Within HSE (33% exact exchange) defect and phase energies in mass action, ZnTe co-doped with 10^20.7 cm⁻³ Li and 10^20.7 cm⁻³ Al and grown at 1000 °C with an anion share of 0.4 is found to have a log10 dopant solubility [cm^-3] of 20.85 and a dopant supersaturation of -0.105 eV.

Within HSE (25% exact exchange in Si, 33% in Ge) defect energies with mass action, Ge:Ga (N_Ga = 10^20.4 cm⁻³, T_growth = 900 °C) is found to have a log10 dopant solubility [cm^-3] of 20.72.

CuInSe2 (dopant: Cd, doping density: 10^18.5/cm³, growth: 550 °C at anion share 1 and Cu share 1) was studied in VASP (PBEsol) (remark: a lower limit), where its log10 dopant solubility [cm^-3] equals 21.50.

CuBr with 30% CuI, doped with 10^16 cm⁻³ Li, grown at 100 °C with anion share 0.7 was studied in VASP (PBEsol with hybrid band edges) (remark: a lower limit), where its log10 dopant solubility [cm^-3] equals 21.50.

Within VASP (PBEsol), CuGaSe2, doped with 10^17.5 cm⁻³ Be, grown at 950 °C with anion share 1 and copper share 1 is found to have a log10 dopant solubility [cm^-3] of 21.02 and a dopant supersaturation of -0.855 eV.

zinc-doped CuAlS2 containing 10 mol% CuGaS2, with a dopant concentration of 10^20.5 cm⁻³, grown at 950 °C with anion and copper shares of 1 and 1 respectively was studied in VASP (PBEsol with hybrid band edges), where its log10 dopant solubility [cm^-3] equals 21.09 and its dopant supersaturation equals -0.149 eV.

Within our DFT code (r2SCAN), CuGaO2 (dopant: Mg, doping density: 10^20.45/cm³, growth: 1100 °C at anion share 0.66 and Cu share 1) (remark: a lower limit) is found to have a log10 dopant solubility [cm^-3] of 21.50.

CuBr with 10^15.1 lithium dopant atoms per cubic centimetre, synthesized at 280 °C with the anion share set to 1 was studied in VASP (PBEsol with hybrid band edges) (remark: a lower limit), where its log10 dopant solubility [cm^-3] equals 21.50.

CuAlS2 (dopant: Li, doping density: 10^18.5/cm³, growth: 650 °C at anion share 1 and Cu share 0.75) was studied in VASP (PBEsol with hybrid band edges) (remark: a lower limit), where its log10 dopant solubility [cm^-3] equals 21.50.